DFT results

## tetragonal P42/nmc ZrO2 with Sn substituting 3.12% of the cations, stress-free, one quasi-random Zr31SnO64 cell
r2SCAN results
remark: not checked against measurements
mean optical permittivity: 5.06

## α-Ti [P63/mmc], interstitial F, in the lowest form on its migration path
PBEsol results
remark: this method missed its lab check
relaxation volume: 6.6 Å³

## reaction ReCl4(g) + e⁻ → ReCl3⁻(g) + Cl(g)
r2SCAN-D4//ωB97X-D3(BJ) results
remark: not checked against measurements; a ground state's spin is unsure
thermochemical threshold energy at 0 K: 1.19 eV

## N on O's site in amorphous Ga-Zn oxide (Ga:Zn = 1:1), at an O site originally bonded to Ga at 1.88 Å, Ga at 1.88 Å, Ga at 1.97 Å
HSE06 results
remark: a learned potential made the glass; not checked against measurements, and a related check on crystals missed; the RPA puts such levels lower in energy; one site in one model
transition level below conduction band (+1/-1): 1.56 eV

## m-hafnium dioxide, Cr_Hf center
G₀W₀@r2SCAN + r2SCAN relaxation energies results
remark: less sure for a partly filled d or f shell; the host's gap may be too narrow; not converged with the cell's size; not checked against measurements
transition level above valence band (+2/+1): 0.82 eV

## cubic nickel monoaluminide [Pm-3m], in hydrostatic tension
r2SCAN results
remark: past the first instability in r2SCAN
shortest Ni-Ni distance (among the unstrained crystal's neighbours, at the highest stress): 3.32 Å
longest Ni-Ni distance (among the unstrained crystal's neighbours, at the highest stress): 3.32 Å
shortest Al-Al distance (among the unstrained crystal's neighbours, at the highest stress): 3.32 Å
longest Al-Al distance (among the unstrained crystal's neighbours, at the highest stress): 3.32 Å
shortest Ni-Al distance (among the unstrained crystal's neighbours, at the highest stress): 2.87 Å
longest Ni-Al distance (among the unstrained crystal's neighbours, at the highest stress): 2.87 Å

## monoclinic rhodium pentafluoride [P21/c]
RPBE//rev-vdW-DF2 results
remark: not checked against measurements; open d shells are described poorly without a U
harmonic free energy of formation at 200 °C (from solid Rh and F2 gas at 1 bar): -0.954 eV/atom
harmonic free energy of formation at 300 °C (from solid Rh and F2 gas at 1 bar): -0.890 eV/atom
harmonic free energy of formation at 400 °C (from solid Rh and F2 gas at 1 bar): -0.827 eV/atom

## amorphous Al2O3 with 7.2 OH/nm², reaction TiCl4 → TiCl3* + Cl*, 1.11 nm² cell
HSE06-D3(BJ)//r2SCAN+rVV10 results
remark: r2SCAN+rVV10 missed its lab check on barriers; an unconfirmed saddle; one patch of a glass that a learned potential made; other bonds change too; the saddle may be that of another motion; the slab has a lower form
activation barrier (from the adsorbed state): 0.43 eV
transition-state energy (relative to the separated reactants): -1.32 eV

## surface reaction CHCCHCHC_ads → CCHCHC_ads + CH_ads on NbSi2(10-12), Si termination
r2SCAN+rVV10//rev-vdW-DF2 results
remark: not checked against measurements
reaction energy (each species adsorbed separately): -0.54 eV

## gaseous SiH(NiPr2), name: (diisopropylamido)hydridosilicon
B2GP-PLYP-D3(BJ)//ωB97X-D3(BJ) results
remark: not checked against measurements; more diffuse functions might bind the anion more
adiabatic electron affinity: 0.01 eV
anion vertical detachment energy: 0.06 eV

## amorphous SiO2 with 4.1 OH/nm², reaction WF6 → WF5* + F* at a full inhibitor layer of (dimethylamino)trimethylsilane (bound by SiMe3(NMe2) + H* → SiC3H9* + C2H7N; 2.8 per nm²), 1.45 nm² cell
HSE06-D3(BJ)//r2SCAN+rVV10 results
remark: not checked against measurements; one patch of a glass that a learned potential made; the slab has a lower form
reaction energy (from the separated reactants to the adsorbed products): 0.58 eV

## Nd-doped rutile TiO2 with 2 Nd replacing Ti and 1 O vacancy per 12 formula units, lowest arrangement found, stress-free, space group P1, the ideal rutile cell's axes a ≤ b
LDA results
remark: the same calculation in PBEsol on the r2SCAN+rVV10 structure missed its lab check; the rutile cell is partly reconstructed; the rutile cell can't hold a distortion that may lower it
optical permittivity along a: 6.28
optical permittivity along b: 6.48
optical permittivity along c: 6.62

## CF2/Cu(111)
rev-vdW-DF2 results
net Bader charge on the adsorbate: -0.37 e
work function change on adsorption (one adsorbate per 0.9 nm²): 0.13 eV
highest harmonic wavenumber of the adsorbate: 1015 cm-1

## 5-layer stack of BN in Ab Bc Ca Ab Ba stacking, sites lettered from the bottom, anions in capitals
LDA results
remark: not checked against measurements
valence band maximum relative to the vacuum above: -5.691 eV
conduction band minimum relative to the vacuum above: -1.971 eV

## dissociation of adsorbed Ta(CO) into adsorbed Ta and adsorbed CO on the Al-terminated Al3Ta(110) surface
RPBE//rev-vdW-DF2 results
remark: this method puts whole depositions too far uphill
reaction energy (each species adsorbed separately): 1.19 eV

## gas-phase dissociation MoCp(NO)⁻ → MoCp⁻ + NO
ωB97M-V//ωB97X-D3(BJ) results
remark: not checked against measurements
dissociation energy at 0 K: 3.50 eV

## ruthenium interstitial in amorphous InGaZnO4, Fermi level at mid-gap
r2SCAN+rVV10 on r2SCAN geometries results
remark: not checked against measurements; a learned potential made the glass; the cell was lower at charge +3, which isn't counted
most stable charge state: 4 e

## dissociative electron attachment to gas-phase SiF3(OCH2CF3) yielding F⁻ and SiF2(OCH2CF3)
B2GP-PLYP-D3(BJ)//ωB97X-D3(BJ) results
remark: not checked against measurements
thermochemical threshold energy at 0 K: 3.58 eV

## neutral K atom interacting with a neutral Ca atom in vacuum, lowest electronic state found
scalar-relativistic r2SCAN results
highest occupied orbital energy (3 Å apart): -2.11 eV
highest occupied orbital energy (3.25 Å apart): -2.51 eV
highest occupied orbital energy (3.5 Å apart): -2.53 eV
highest occupied orbital energy (3.75 Å apart): -2.55 eV

## Si-doped SnO2 (P42/mnm, 4.17% of Sn sites substituted, 1.1×10²¹ cm⁻³), periodic array of neutral dopants, at the undoped r2SCAN lattice, no spin-orbit coupling
TASK on r2SCAN geometries results
remark: the same calculation in HSE06 missed its lab check
calculated change in the band gap on doping (between the host-like band edges): -0.212 eV

## ZnF2 (110) surface, reaction Zn* + F* + H2(g) → ZnH* + HF(g) at a top Zn atom (originally bonded to 5 F), 1.65 nm² cell
HSE06-D3(BJ)//r2SCAN+rVV10 results
remark: not checked against measurements; a state may be metastable
reaction energy of the ligand's uptake: 1.15 eV

## amorphous In-Zn mixed oxide with a molar In-to-Zn ratio of 1:1, In atom (neighbours O at 2.07, 2.10, 2.13, 2.18 and 2.29 Å; nearest metal In at 3.13 Å; 2.34 Å from the defect) at an O vacancy (charge +2; the missing O was bonded to 4 In; nearest metals In at 1.8 Å, In at 2.3 Å, In at 2.7 Å, In at 2.7 Å and In at 3.4 Å)
HSE06 on r2SCAN geometries results
remark: such values missed their lab check, which had only other elements; a learned potential made the glass; the structure isn't a minimum in HSE06; includes a lasting rearrangement of the glass
quadrupole coupling C_Q of ¹¹⁵In: -186 MHz
field-gradient asymmetry η: 0.54

## a 3-atom Mo cluster on Si(110), with one H on each top Si atom, lowest form found, including any reaction with the surface
PBEsol results
remark: the same calculation in r2SCAN+rVV10 missed its lab check; it reacts with the surface, and a lower structure may well be missing
binding energy per atom against isolated adatoms (positive if bound): 0.42 eV
energy per atom relative to the bulk metal: 2.02 eV
binding energy per atom against free atoms (positive if bound): 5.09 eV

## HfAl [Cmcm], Hf on Al's site paired with one Al vacancy
PBEsol results
remark: the same calculation in r2SCAN missed its lab check on diffusion in compounds; a lower path may exist
migration barrier (along b): 2.15 eV
activation energy of diffusion, formation plus migration (along b, stoichiometric crystal at 300 °C): 5.26 eV

## Si-O bond-breaking step in wet etching of Hf silicate by aqueous HF (cluster model Si(OH)3-OHf(OH)3), 3 further explicit waters, etchant at 1 mol/L, associative path
PBE0-D3(BJ)/SMD//B3LYP-D4 results
remark: this method missed its lab check; includes the metal's uptake of water; the metal may hold too few waters; forms with a further bridge, which can be much lower, were left out
Gibbs energy of the reactant complex relative to the separated reactants (25 °C): -48.6 kJ/mol
Gibbs energy of the first transition state relative to the separated reactants (Si-F forms, 25 °C): -1.8 kJ/mol
Gibbs energy of the first intermediate relative to the separated reactants (adduct, 25 °C): -10.2 kJ/mol
Gibbs energy of the second transition state relative to the separated reactants (2 H transfers, 25 °C): 13.2 kJ/mol
Gibbs energy of the second intermediate relative to the separated reactants (adduct, 25 °C): -24.1 kJ/mol
Gibbs energy of the third transition state relative to the separated reactants (Si-O breaks, 25 °C): 5.7 kJ/mol

## amorphous oxide with a metal composition of In:Ga:Zn = 1:1:4, O atom (neighbours Zn at 1.88 Å (which has 4 O), In at 2.06 Å (3 O), In at 2.14 Å (5 O); 2.91 Å from the defect) at an O vacancy holding one H (charge 0; as H on metal; the missing O was bonded to 2 In and 2 Zn; nearest metals In at 1.9 Å, In at 2.2 Å, Zn at 2.3 Å, Zn at 2.5 Å and In at 3.5 Å)
HSE06 on r2SCAN geometries results
remark: a learned potential made the glass; it may ionize in a larger cell; this form is never the stable one in HSE06
net s spin on the atom (in its PAW sphere): 0.008 electrons
net p spin on the atom (in its PAW sphere): 0.061 electrons

## OSG network (SiCOH) of composition Si22C22O33H66 with as many CH3 groups as silicon atoms, one He atom, at one cell's bottleneck, centred 1.73 Å from the nearest atom of the undisturbed glass, closest contact He to H 2.23 Å
r2SCAN on r2SCAN+rVV10 geometries results
remark: not checked against measurements; the glass is a bond-switching model
barrier to permeation (highest point of the easiest path through the glass, relative to the free gas): 0.11 eV
barrier to diffusion (highest point of the easiest path through the glass, relative to the lowest site): 0.10 eV

## low-density non-crystalline InGaZnO4 (mass density 5.53 g/cm³), O atom (neighbours Zn at 2.00 Å (which has 4 O), Zn at 2.06 Å (5 O), Zn at 2.12 Å (4 O), In at 2.17 Å (6 O); 3.56 Å from the defect) at an O vacancy holding one H (charge 0; as H on metal; the missing O was bonded to 1 In, 1 Ga and 2 Zn; nearest metals Ga at 1.9 Å, Zn at 2.0 Å, In at 2.2 Å, Zn at 2.7 Å and Ga at 3.5 Å)
HSE06 on r2SCAN geometries results
remark: not checked against measurements; a learned potential made the glass; it may ionize in a larger cell; this form is never the stable one in HSE06
isotropic ¹⁷O hyperfine coupling: -99.0 MHz
principal ¹⁷O hyperfine value (smallest in size): -89.0 MHz
principal ¹⁷O hyperfine value (middle in size): -90.0 MHz
principal ¹⁷O hyperfine value (largest in size): -119 MHz

## amorphous Ga-Zn oxide (Ga:Zn = 2:1), O atom (bonded to 2 Ga and 1 Zn; 3.92 Å from the defect) at an O vacancy (charge 0; the missing O was bonded to 3 Ga; nearest metals Ga at 1.4 Å, Ga at 1.6 Å, Ga at 2.3 Å, Ga at 3.4 Å and Zn at 3.4 Å)
r2SCAN results
remark: such values missed their lab check; a learned potential made the glass
quadrupole coupling C_Q of ¹⁷O: 6.15 MHz
field-gradient asymmetry η: 0.20

## atomic H on the Si-terminated tetragonal WSi2(112) surface, 1.2 H atoms/nm², most stable site
rev-vdW-DF2 results
height of H above the clean surface's top atoms: 1.61 Å
distance from H to the nearest Si: 1.51 Å
Bader charge of H: -0.58 e

## Mn adatom on free-standing 1H-WS2 monolayer with a W monovacancy
rev-vdW-DF2 on r2SCAN+rVV10 geometries results
remark: the same calculation in r2SCAN+rVV10 missed its lab check
binding energy (at its deepest site, against the free atom, positive if bound): 8.78 eV
energy relative to an adatom on the pristine sheet (at its deepest site): -8.34 eV

## non-crystalline AlF3, reaction Al(NMe2)2* + F* + Ga(NMe2)3(g) → Al(NMe2)3* + GaF(NMe2)2(g) at a top Al atom (originally bonded to 5 F), 1.39 nm² cell
r2SCAN+rVV10 results
remark: not checked against measurements; one site of one small amorphous model
reaction energy of the ligand's uptake: 0.85 eV